Simulation summary

Within HSE06+D3, CH4 (methane) in I-43m, cubic is found to have a mean distance to the closest neighbouring atom of 1.089 angstrom, a minimum distance from C to its nearest neighbors of 1.089 angstrom and a longest C bond length in the first coordination shell of 1.089 angstrom.
Al4NP2Sb in Amm2, orthorhombic (sheared by +1.5% between the [010] and [001] axes) was studied in r2SCAN meta-GGA, where its mean distance to the closest neighbouring atom equals 2.177 angstrom, its minimum distance from N to its nearest neighbors equals 1.965 angstrom and its longest N bond length in the first coordination shell equals 2.176 angstrom.
Within r2SCAN meta-GGA, Ba2Sb2O7 in C2/m (on the lattice of Ba2As2O7) is found to have a mean distance to the closest neighbouring atom of 1.984 angstrom and a mean distance between the antimony site and the 4 closest atoms of 1.872 angstrom.
TiS3 (titanium trisulphide) in P2_1/m, monoclinic (sheared by +4.5% between the [010] and [001] axes) was studied in HSE06+D3, where its mean distance to the closest neighbouring atom equals 2.224 angstrom, its minimum distance from S to its nearest neighbors equals 2.013 angstrom and its longest S bond length in the first coordination shell equals 2.631 angstrom.
Ca2Pd2Sn3Pb in Cm, monoclinic (in the Ca2Pd2Sn3Ge lattice) was studied in r2SCAN meta-GGA, where its mean distance to the closest neighbouring atom equals 2.815 angstrom and its mean distance between the lead site and the 7 closest atoms equals 3.003 angstrom.
Within r2SCAN meta-GGA, Y5ScGa2O2 in Amm2, orthorhombic (sheared by +3% between the [010] and [100] axes) is found to have a mean distance to the closest neighbouring atom of 2.487 angstrom, a minimum distance from Y to its nearest neighbors of 2.417 angstrom and a longest Y bond length in the first coordination shell of 2.487 angstrom.
NdPt2SiGe in I4mm, tetragonal (sheared by +3.6% between the [001] and [100] axes) was studied in GGA-PBEsol, where its mean distance to the closest neighbouring atom equals 2.568 angstrom, its minimum distance from Si to its nearest neighbors equals 2.418 angstrom and its longest Si bond length in the first coordination shell equals 2.434 angstrom.
Within GGA-PBEsol, Mn2Al3Ga3 in C222, orthorhombic (under biaxial strain of +2.4% in the (001) plane, other dimensions fixed) is found to have a mean distance to the closest neighbouring atom of 2.626 angstrom, a minimum distance from Mn to its nearest neighbors of 2.618 angstrom and a longest Mn bond length in the first coordination shell of 2.770 angstrom.
Within r2SCAN meta-GGA, Ca2CrO4 in I4/mmm, tetragonal (sheared by +3% between the [110] and [001] axes) is found to have a mean distance to the closest neighbouring atom of 2.002 angstrom, a minimum distance from Cr to its nearest neighbors of 1.846 angstrom and a longest Cr bond length in the first coordination shell of 1.969 angstrom.
Within GGA-PBEsol, TiMn2Pt in P4/mmm, tetragonal (collinear uudd ordering) is found to have a mean distance to the closest neighbouring atom of 2.649 angstrom.
Within r2SCAN meta-GGA, Au8Li in I4/mmm (on the lattice of Pt8Li) is found to have a mean distance to the closest neighbouring atom of 2.696 angstrom and a mean distance between the gold site and the 12 closest atoms of 2.763 angstrom.
Cu7Sn3 in C2/m, monoclinic (+3% strain along the [001] axis, no transverse cell relaxation) was studied in r2SCAN meta-GGA, where its mean distance to the closest neighbouring atom equals 2.676 angstrom, its minimum distance from Sn to its nearest neighbors equals 2.681 angstrom and its longest Sn bond length in the first coordination shell equals 3.100 angstrom.
Nd2MnReSi2 in P-4m2, tetragonal (in the Nd2MnReGe2 lattice) was studied in GGA-PBEsol, where its mean distance to the closest neighbouring atom equals 2.645 angstrom and its mean distance between the silicon site and the 4 closest atoms equals 2.458 angstrom.
TaNbPdSe6 in Cm, monoclinic (in the TaNbPdS6 lattice) was studied in r2SCAN+rVV10, where its mean distance to the closest neighbouring atom equals 2.491 angstrom and its mean distance between the selenium site and the 3 closest atoms equals 2.554 angstrom.
Within r2SCAN meta-GGA, Au7Cu2In2 in Immm, orthorhombic (in the Au7Ag2In2 lattice) is found to have a mean distance to the closest neighbouring atom of 2.804 angstrom and a mean distance between the copper site and the 12 closest atoms of 2.926 angstrom.
Rb4MoS4 in P-43m (+2.4% shear strain between [110] and [001]) was studied in r2SCAN meta-GGA, where its mean distance to the closest neighbouring atom equals 2.782 angstrom, its minimum distance from Mo to its nearest neighbors equals 2.317 angstrom and its longest Mo bond length in the first coordination shell equals 2.318 angstrom.
CsTlTaCl6 in P3m1, trigonal (under biaxial strain of +3% in the (0001) plane, other dimensions fixed) was studied in r2SCAN meta-GGA, where its mean distance to the closest neighbouring atom equals 2.640 angstrom, its minimum distance from Tl to its nearest neighbors equals 3.207 angstrom and its longest Tl bond length in the first coordination shell equals 3.686 angstrom.
PbSnSeTe in P4mm, tetragonal (+3% strain along the [001] axis, no transverse cell relaxation) was studied in GGA-PBEsol, where its mean distance to the closest neighbouring atom equals 2.959 angstrom, its minimum distance from Se to its nearest neighbors equals 2.797 angstrom and its longest Se bond length in the first coordination shell equals 3.438 angstrom.
Within r2SCAN meta-GGA, PtInPb in P4/nmm, tetragonal (in the PtAlIn lattice) is found to have a mean distance to the closest neighbouring atom of 2.650 angstrom and a mean distance between the lead site and the 4 closest atoms of 2.718 angstrom.
Cd2SSe in P3m1, trigonal (sheared by +2.25% between the [11-20] and [1-100] axes) was studied in r2SCAN meta-GGA, where its mean distance to the closest neighbouring atom equals 2.584 angstrom, its minimum distance from S to its nearest neighbors equals 2.550 angstrom and its longest S bond length in the first coordination shell equals 2.578 angstrom.
MgCdHgSe3 in C222_1, orthorhombic (in the MgCdHgS3 lattice) was studied in r2SCAN meta-GGA, where its mean distance to the closest neighbouring atom equals 2.505 angstrom and its mean distance between the selenium site and the 4 closest atoms equals 2.591 angstrom.
Within r2SCAN meta-GGA, NbMo7 in P4/mmm (+1.2% shear strain between [100] and [001]) is found to have a mean distance to the closest neighbouring atom of 2.726 angstrom, a minimum distance from Nb to its nearest neighbors of 2.739 angstrom and a longest Nb bond length in the first coordination shell of 2.771 angstrom.
Ca4Zn2N2BiSb in P4/mmm (+4.5% shear strain between [001] and [110]) was studied in r2SCAN meta-GGA, where its mean distance to the closest neighbouring atom equals 2.446 angstrom, its minimum distance from Bi to its nearest neighbors equals 3.181 angstrom and its longest Bi bond length in the first coordination shell equals 3.557 angstrom.
CsCrTe2 in R3m, rhombohedral (under biaxial strain of +1% in the (0001) plane, other dimensions fixed) was studied in GGA-PBEsol, where its mean distance to the closest neighbouring atom equals 3.002 angstrom, its minimum distance from Te to its nearest neighbors equals 2.765 angstrom and its longest Te bond length in the first coordination shell equals 2.772 angstrom.